{"compound": "cubic Ca₃SiO₅ (C3S)", "space_group": "P4̄3m", "system": "at the lattice parameters of Ca₃GeO₅", "method": "HSE06", "calculated smallest direct gap [eV]": 4.730}